{"compound": "fluorite-type CoSi2", "space_group": "Fm-3m", "system": "biaxially strained by -2.25% in the (111) plane, cell otherwise fixed", "method": "PET-OMAD-S (machine-learned potential)", "energy relative to the unstrained cell [meV/atom]": 17.17, "mean in-plane stress, positive in tension [GPa]": -9.442}
{"compound": "λ-O5Ta2", "system": "at a pressure of 10 GPa", "method": "GLLB-SC", "hole mass (harmonic mean over directions) [m_e]": 2.027}